Calculated properties

With GGA-PBEsol, we obtain for substitutional indium in niobium (remark: this method makes the host too soft in shear; this method missed its lab check) a slope of the formation energy with tensile biaxial strain in the (110) plane of -16 meV/% and a slope of the formation energy with tensile strain under uniaxial stress along [100] of -10 meV/%.